Calculated properties

Cd1 Pb3 Te4 [P-43m]
functional: HSE06
computed band gap: 0.68 eV

CuAu-I-type PtMn, [100] axis strained uniaxially by +0.75%
functional: SevenNet-l3i5 (machine-learned potential)
energy relative to the unstrained cell: 0.166 meV/atom
uniaxial stress, positive in tension: 0.423 GPa